DFT results

Ge2LaY (Pmn21, No. 31) was studied in DFT (PBEsol), where its net magnetic moment equals 0.00 μB/atom. Al12Ga (R-3, No. 148) was studied in DFT (r2SCAN), where its net magnetic moment equals 0.00 μB/atom.